Calculated properties

Crystal	Space group	System	Method	Remark	Result
tungsten	Im-3m, cubic	F hopping between interstitial positions, under 1 bar each of HF and H2, as if the solution stayed dilute and no compound formed	PBEsol + harmonic transition-state theory on rescaled r²SCAN geometries and vibrations	not checked against measurements	log₁₀ of the permeability Φ (atoms m⁻¹ s⁻¹) at 100 °C -63.8; log₁₀ of the permeability Φ (atoms m⁻¹ s⁻¹) at 400 °C -27.6; log₁₀ of the permeability Φ (atoms m⁻¹ s⁻¹) at 800 °C -10.7
an isolated pair of neutral Co and Pb atoms	-	lowest electronic state found, head-on collision, by centre-of-mass energy	scalar-relativistic LDA	not checked against measurements; lacks spin-orbit coupling, which matters here	minimum internuclear distance at a collision energy of 1 eV 1.811 Å; minimum internuclear distance at a collision energy of 3 eV 1.741 Å; minimum internuclear distance at a collision energy of 10 eV 1.593 Å; minimum internuclear distance at a collision energy of 30 eV 1.392 Å; minimum internuclear distance at a collision energy of 100 eV 1.137 Å
a-Ga2O3	-	H atom (neighbours Ga at 1.59 Å (which has 4 O), Ga at 2.12 Å (4 O), Ga at 2.14 Å (5 O); nearest O at 2.49 and 2.56 Å) at an O vacancy holding one H (charge 0; as H on metal; the missing O was bonded to 3 Ga; nearest metals Ga at 1.7 Å, Ga at 1.9 Å, Ga at 2.1 Å, Ga at 2.8 Å and Ga at 3.1 Å)	LAK on r²SCAN geometries	a learned potential made the glass; this form is never the stable one in HSE06	site-projected s spin magnetisation (PAW sphere) 0.012 electrons
wurtzite AlN doped with 25% Y on the cation sites	-	stress-free, one quasi-random Al36Y12N48 cell	r²SCAN+rVV10	-	mass density 3.924 g cm⁻³; effective polar phonon wavenumber perpendicular to c 567 cm-1; ω_eff,∥ of the polar phonons (∥ c) 478 cm-1
diamond cubic Si	Fd-3m	interstitial La, in the lowest form on its migration path	HSE	the same calculation in r2SCAN missed its lab check	triply degenerate eigenvalue of the elastic dipole tensor (q = +3, E_F = E_v, > 0 for dilatation of the crystal) 23.5 eV
polar o-Hf0.5Zr0.5O2 (Pca2_1) with a cation sublattice that is 12.5% W and 6.25% vacant, the vacancies compensating the W	-	stress-free, one quasi-random Zr14Hf12W4O64 cell	GGA-PBEsol	the polar phase is strongly distorted	orientationally averaged static dielectric constant, clamped cell 27.4; static dielectric constant for E ∥ a (long axis), clamped cell 24.7; low-frequency dielectric constant along [010], clamped cell 27.4; static relative permittivity ε_r along the polar c-axis at constant strain 30.3
interstitial O in a non-crystalline In-Ga-Zn mixed oxide (In:Ga:Zn = 10:1:1 by moles of metal)	-	at a site where it rests at charge 0 as a peroxide ion, with O bonded to Zn at 2.10 Å, In at 2.28 Å, and O bonded to In at 2.18 Å, In at 2.19 Å, In at 2.37 Å, Fermi level at the conduction band minimum, against ½O2	HSE06 (relaxed in HSE06)	a learned potential made the glass; not checked against measurements, and a related check on crystals missed; one site in one model; includes a lasting rearrangement of the glass	formation energy at charge -1 1.01 eV; formation energy at charge -2 0.09 eV
Ru(0001) (clean surface)	-	reaction HfCl4 → HfCl3* + Cl* at a full inhibitor layer of butylamine (bound by BuNH2 → C4H10N* + ½ H2; 2.5 per nm²), less one molecule per cell,, 1.57 nm² cell	r²SCAN+rVV10	not checked against measurements	transition-state energy relative to the separated reactants -2.89 eV; transition-state energy relative to the adsorbed state 0.14 eV; change in transition-state energy due to the inhibitor (inhibited − uninhibited, most favorable site on each) -0.07 eV; adsorbed-product state energy with respect to the isolated reactants -2.96 eV
loss of neutral NCO from TiCl3(NCO)⁻ to form TiCl3⁻ in the gas phase	-	-	ωB97M-V//ωB97X-D3(BJ)	not checked against measurements; far from the other functionals	D(0 K) 4.69 eV
ferroelectric o-phase (Pca21) HfO2 (001) layer between two grounded N-terminated VN (111) contacts	-	8 cation planes thick, rock-salt VN strained to fit the film, abrupt single-domain model, polarization counted from cubic fluorite	r²SCAN+rVV10	the same calculation in HSE06 missed its lab check; an electrode reconstructed	electron barrier height for polarization directed away from the interface 2.54 eV; Φ_n (P pointing toward the interface) 4.11 eV; hole injection barrier at the electrode from which the polarization points away 2.54 eV; hole barrier height for polarization directed toward the interface 0.97 eV
O(2×1)/Mo(110) with threefold-hollow adsorption at θ_O = 0.5	-	O atom (bonded to H and C; donating an H bond to O) of intact adsorbed acetylacetone (enol), coverage 0.89 per nm²	r²SCAN ΔSCF on r²SCAN+rVV10 geometries	not checked against measurements; at best metastable, as a reacted form is lower	core-level O 1s binding-energy shift (relative to O bonded to H and C in gaseous Hacac, after adding the adsorbate-free surface's work function) -0.77 eV; initial-state part of the O 1s shift (relative to O bonded to H and C in gaseous Hacac, after adding the adsorbate-free surface's work function) 1.67 eV; final-state (screening) part of the O 1s shift (relative to O bonded to H and C in gaseous Hacac, after adding the adsorbate-free surface's work function) -2.44 eV
gas-phase DEA reaction e⁻ + IO → O + I⁻	-	-	CCSD(T)//ωB97X-D3(BJ)	not checked against measurements	thermochemical onset at 0 K -0.71 eV
Co(0001) (clean surface)	-	reaction [C2H3O2]* + MoO2Cl2 → Cl* + [C2H3O2]MoO2Cl* at a full inhibitor layer of acetic acid (bound by AcOH → C2H3O2* + ½ H2; 6.8 per nm²), less one molecule per cell,, 1.47 nm² cell	rev-vdW-DF2//r²SCAN+rVV10	not checked against measurements; a lower path may exist; the top may be a constrained point on the way into the layer	transition-state energy relative to the separated reactants -0.67 eV
amorphous Si3N4	-	one Kr atom, at one cell's bottleneck, in a ring of 5 Si and 5 N atoms, centred 1.04 Å from the nearest atom of the undisturbed glass, closest contact Kr to Si 2.20 Å	transition-state theory on r²SCAN+rVV10	not checked against measurements; a learned potential made the glass; bonds of the glass change; uncertain by an order of magnitude or more; a real film may be far more permeable	log₁₀[P/(mol m⁻¹ s⁻¹ Pa⁻¹)] (that cell, dilute gas, 25 °C) -167.6; log₁₀[P/(mol m⁻¹ s⁻¹ Pa⁻¹)] (that cell, dilute gas, 200 °C) -111.1; log₁₀[P/(mol m⁻¹ s⁻¹ Pa⁻¹)] (that cell, dilute gas, 400 °C) -82.5; log₁₀[P/(mol m⁻¹ s⁻¹ Pa⁻¹)] (that cell, dilute gas, 900 °C) -53.7
Si vacancy with added 2 H near the interface of HfO2/SiO2 on Si0.75Ge0.25(001) strained to Si	-	3.1 Å into the Si0.75Ge0.25 from interface 1, the upper (001) face of Si0.75Ge0.25 against SiO2	HSE	one site in one model; one charge is only metastable; this method missed its lab check	E(-1/-2) − E_V, with E_V of Si0.75Ge0.25 1.17 eV
gas-phase reaction Co(SiCl3)(CO)4 → Co(CO)4 + SiCl3	-	-	PBE0-D3(BJ)	not checked against measurements	enthalpy of bond dissociation at 298 K 237.7 kJ/mol; entropy of reaction at 298 K and 1 bar 209 J/(mol K)
gas-phase reaction TeH(NEtMe) → Te + HNEtMe	-	-	transition-state theory on ωB97M-V//PBE0-D3(BJ)	not checked against measurements; the products need a change of spin	log10 of the high-pressure-limit rate constant in s⁻¹ at 200 °C -2.7; log10 of the high-pressure-limit rate constant in s⁻¹ at 300 °C 0.1; log10 of the high-pressure-limit rate constant in s⁻¹ at 400 °C 2.0
α-cristobalite SiO2(101) slab with single (Q3) silanols at a coverage of 4.9 nm⁻²	-	C atom (in C16H36MgN4; bonded to 2 N and C; one of 2 alike) of reacted bis(N,N'-diisopropylacetamidinato)magnesium (turned into C16H36MgN4 (with H2 from the slab, on O)), coverage 0.61 per nm²	r²SCAN ΔSCF on r²SCAN+rVV10 geometries	not checked against measurements; other products may be lower	core-level C 1s binding-energy shift (relative to C bonded to 2 N and C in gaseous Mg(iPr-amd)2) 1.44 eV; initial-state part of the C 1s shift (relative to C bonded to 2 N and C in gaseous Mg(iPr-amd)2) 1.96 eV; final-state (screening) part of the C 1s shift (relative to C bonded to 2 N and C in gaseous Mg(iPr-amd)2) -0.52 eV
polar o-Hf0.5Zr0.5O2 (Pca2_1) with a cation sublattice that is 12.5% Nb and 3.12% vacant, the vacancies compensating the Nb	-	stress-free, one quasi-random Zr14Hf13Nb4O64 cell, uniform polarization reversal with the polar and spacer layers swapping roles	HSE06 on r²SCAN+rVV10 geometries	the band's highest image may be no saddle	calculated electronic band gap (at the transition state) 4.55 eV
the gas-phase dissociative electron attachment e⁻ + GaCl2(NHtBu) → GaCl(NHtBu) + Cl⁻	-	-	PBE0-D3(BJ)//ωB97X-D3(BJ)	not checked against measurements	thermochemical onset at 0 K 0.75 eV
monoclinic hafnia	P21/c, monoclinic	Ru interstitial (Ru_i), charge +2, spin 1, about Ci symmetry, nucleus: Ru with 4 O at 2.00 Å and 2 Hf at 2.56 to 2.57 Å, part of the defect and with the most spin	DD-PBE0 on HSE06 geometries	the ground state is unsure	N↑ − N↓ in the atom's Voronoi cell 1.628 electrons
bare (100) face of TiN	-	O atom (bonded to C, and to Ti of the surface) of intact adsorbed tBuCOOH, coverage 0.86 per nm²	r²SCAN ΔSCF on r²SCAN+rVV10 geometries	not checked against measurements; at best metastable, as a reacted form is lower	initial-state part of the O 1s shift (relative to O bonded to C in gaseous tBuCOOH, after adding the adsorbate-free surface's work function) -0.96 eV
tetragonal (P42/nmc) HfO2 co-doped with 12.5 at.% La and 6.25 at.% Mo (cation basis)	-	stress-free, one quasi-random Hf26La4Mo2O64 cell	r²SCAN+rVV10	the tetragonal cell is distorted, and is tetragonal only on average	effective coordination number of La 7.6; mean bond length at La sites 2.425 Å; effective coordination number of Hf 6.4; mean bond length at Hf sites 2.129 Å; effective coordination number of Mo 4.6; mean bond length at Mo sites 1.838 Å
bare Pt(111) slab	-	O atom (in C9H9O3Ru; bonded to C; O-C 1.15 Å) of the adsorbed product of the step Ru(dmbd)(CO)3 → C9H9O3Ru* + H* (Ru(dmbd)(CO)3 dissociates at a C-H bond of one of the diene's methyls; dmbd = 2,3-dimethylbutadiene), coverage 0.94 per nm²	RPBE ΔSCF on r²SCAN+rVV10 geometries	its lab check passed, but had no case like this; the program warned about the relaxation's electronic state; the product may have lower forms; a charge-transfer final state, so the main line may lie higher	binding energy E_b of the oxygen 1s level with respect to the Fermi energy after calibration to one experimental line 532.69 eV